Simulation summary

When an O atom (neighbours Ga at 1.88 Å (which has 4 O), Ga at 1.98 Å (5 O), Ga at 2.18 Å (5 O)) in amorphous indium-gallium oxide (1:5 In:Ga) (melt-quench model no. 4, without defects, 1 eV smearing, energy calibration from the experimental ZnO peak position) is calculated with LAK with a full core hole on r2SCAN geometries (remark: not checked against measurements; a learned potential made the glass), the peak absorption cross section at the oxygen K edge (1st peak out of 3) is 1.17 Mb, the σ_abs at O K-edge peak 2 of 3 is 1.15 Mb and the peak absorption cross section σ_peak at the oxygen K edge (3rd peak out of 3) is 0.77 Mb. When one impact of a neutral 25 eV O atom on rearranged amorphous Si₃N₄ with NH₂ and NH groups (normal incidence, impact line 1.12 Å from a N atom 4.2 Å below the top and 0.41 Å from a Si atom 5.2 Å below the top, slab at 0 K) is calculated with PBEsol on r2SCAN geometries (remark: not checked against measurements; one trajectory, not a mean; a learned potential made the glass), the ΔE_final of the relaxed O-holding slab and everything that left it, at rest, relative to the untouched slab plus free O is -2.46 eV. When the surface reaction CH₂CCH_ads → CHCCH_ads + H_ads on single-crystal Ir(100) is calculated with rev-vdW-DF2 (remark: not checked against measurements), the reaction energy relative to isolated adsorbed species, without coadsorbate interactions is 0.34 eV. When an O atom (bonded to 1 In, 2 Ga and 1 Zn; 3.81 Å from the defect) at interstitial H (charge -1; as a hydroxyl; nearest metals Ga at 2.3 Å, Ga at 2.4 Å, Ga at 2.6 Å, Ga at 2.7 Å and Ga at 2.8 Å) in a-In–Ga–Zn–O with cation ratio In:Ga:Zn = 1:4:1 is calculated with HSE06 on r2SCAN geometries (remark: such values missed their lab check; a learned potential made the glass; metals trap two of the electrons, and in HSE06 such forms are almost never as stable as charge +1; includes a lasting rearrangement of the glass), the C_Q(¹⁷O) is 3.20 MHz. We ran rev-vdW-DF2 on the reaction Hf(cyclo[CCHCHCHCH])Cp(NH)* → Hf(cyclo[CCHCHCHCH])(NH)* + (Cp)* on Hf/N-terminated HfN(100) and found that its length of the breaking Hf-C bond in the transition state is 3.16 Å, its TS imaginary mode frequency with a frozen slab (absolute value) is 125 cm-1, its net atomic Bader charges summed over the adsorbate in the transition state is -1.39 e and its change in forward activation energy on including zero-point energy is -0.05 eV. We ran r2SCAN on r2SCAN+rVV10 geometries on intact adsorbed GaEt3 on clean m-ZrO₂(1̄11) (adsorption density 0.75 nm⁻²) and found that its vacuum-level shift upon adsorption (vs. the adsorbate-free surface) is 0.03 eV. When the reaction Rh(CH2CHCHCH2)(Cp)* → Rh(CH2CHCHCH2)* + (Cp)* on Rh(211) precovered with 7.3 CO per nm² (1.78 nm² surface supercell) is calculated with harmonic transition-state theory on optB88-vdW//rev-vdW-DF2 (remark: the same calculation in rev-vdW-DF2 missed its lab check on clean surfaces' barriers; DFT didn't follow the whole path; may be too fast, as any rise to the separated fragments isn't counted), the log10 k_fwd (s⁻¹) at 200 °C is -4.5, the log10 k_fwd (s⁻¹) at 300 °C is -1.5, the log10 k_fwd (s⁻¹) at 400 °C is 0.7 and the base-10 logarithm of the reaction probability per incident gas molecule at 300 °C, if not blocked by the layer is 0.0. We ran G0W0@ωB97X-D3(BJ)//ωB97X-D3(BJ) on gaseous RuI2(CO)4 (name: tetracarbonyldiiodoruthenium) (remark: not checked against measurements) and found that its binding energy of occupied level 13 counted down from the HOMO, degenerate levels counted once is 20.1 eV, its binding energy of occupied level 14 counted down from the HOMO, degenerate levels counted once is 20.1 eV, its binding energy of occupied level 15 counted down from the HOMO, degenerate levels counted once is 20.1 eV, its binding energy of occupied level 16 counted down from the HOMO, degenerate levels counted once is 20.7 eV and its binding energy of occupied level 17 counted down from the HOMO, degenerate levels counted once is 36.2 eV. When a Ga atom (bonded to 4 O; 3.97 Å from the defect) at an O vacancy (charge 0; the missing O was bonded to 2 Ga and 2 Zn; nearest metals Ga at 1.5 Å, Zn at 1.6 Å, Zn at 2.3 Å, Ga at 2.7 Å and Ga at 3.5 Å) in amorphous In-Ga-Zn oxide (In:Ga:Zn = 1:3:6) is calculated with LAK on r2SCAN geometries (remark: such values missed their lab check; a learned potential made the glass), the NQCC C_Q for Ga-71 is 15.3 MHz. We ran harmonic transition-state theory on optB88-vdW//rev-vdW-DF2 on the reaction NiCp(NO)* → Ni(cyclo[CCHCHCHCH])(NO)* + H* on Ni/Si-terminated NiSi(111) precovered with 4.3 I per nm² (1.16 nm² cell) (remark: the same calculation in rev-vdW-DF2 missed its lab check on clean surfaces' barriers; the layer rearranges into a higher form than its reference, and a lower one may exist; the barrier may be too high, as the path starts above the reactants' lowest state; may be too fast, as any rise to the separated fragments isn't counted) and found that its log10 k_fwd (s⁻¹) at 200 °C is -9.3, its log10 k_fwd (s⁻¹) at 300 °C is -5.5 and its log10 k_fwd (s⁻¹) at 400 °C is -2.8. When an ordered monolayer of the phosphonic acid C6H7O3P (R-PO(OH)2 → RPO3H* + H*, R = phenyl, H* on a surface anion) on bare hexagonal La2O3(0001) is calculated with rev-vdW-DF2 (remark: this kind of calculation missed its lab check; at one density or more, protons moved, so the layer isn't quite the equation's product; at one density or more, includes a rearrangement of the surface), the surface density that minimises the energy per adsorbed molecule (2.99, 3.74 and 4.99 compared) is 2.99 molecules/nm². When F on O's site next to Sc on Hf's site in monoclinic HfO2 (P21/c) (charge -1, spin 1/2, on the O site with 3 Hf at a mean 2.08 Å, about C1 symmetry, nucleus: Hf with 6 O at 2.07 to 2.28 Å and 1 F at 2.19 Å, with the most spin) is calculated with HSE06 (remark: hardly checked against measurements for such a metal; the orbital term is left out, and may be large; the isotropic part lacks core polarization), the ¹⁷⁷Hf Fermi contact hyperfine interaction is -14.1 MHz and the axial part (A∥ − A_iso)/2 of the ¹⁷⁷Hf hyperfine tensor is 7.13 MHz. We ran RPBE//rev-vdW-DF2 on the reaction SiOC(CH3)(CHC(CH3)(O))* → acac* + Si* on Co/Si-terminated CoSi2(110) (acac: acetylacetonate) (remark: not checked against measurements) and found that its reaction energy relative to isolated adsorbed species, without coadsorbate interactions is -0.04 eV. We ran ωB97M-V/C-PCM//B3LYP-D4 on the Si-C bond of SiF₃-CH₂NH₂ cleaved by water in aqueous solution (a cluster model of an as-made or plasma-treated low-k film) (associative reaction in pure water with 3 more waters included explicitly) (remark: this method missed its lab check) and found that its Gibbs free energy barrier at 25 °C (largest rise from the reactants or any preceding minimum) is 133.1 kJ mol⁻¹ and its common logarithm of the transition-state theory (TST) rate per bond per second in pure water at 25 °C is -10.5. When an O atom (bonded to 3 In and 1 Zn; 3.21 Å from the defect) at an O vacancy (charge +2; the missing O was bonded to 3 In; nearest metals In at 2.3 Å, In at 2.5 Å, In at 2.8 Å, In at 3.2 Å and In at 3.2 Å) in amorphous In-Zn oxide (In:Zn = 5:1) is calculated with r2SCAN (remark: not checked against measurements; a learned potential made the glass; without the cell's charged background, about 0.2 eV higher per unit of positive charge; with the core hole its sign may differ), the initial-state O 1s core-level binding energy shift relative to the O average in the defect-free film is 1.09 eV and the initial-state O 1s core-level binding energy shift relative to the same atom in the defect-free structure is 0.22 eV. We ran r2SCAN with a full core hole on an O atom (neighbours Ga at 1.86 Å (which has 4 O), Ga at 2.09 Å (6 O), In at 2.19 Å (6 O), In at 2.40 Å (6 O)) in amorphous indium-gallium oxide (3:1 In:Ga) (lower-energy rearrangement of defect-free quenched sample 6, with a broadening of 1 eV, photon energies calibrated to the peak measured for ZnO) (remark: such values missed their lab check; a learned potential made the glass) and found that its oxygen K-edge absorption peak energy (5th of 6 peaks) is 541.8 eV and its oxygen K-edge absorption peak energy (6th of 6 peaks) is 546.4 eV.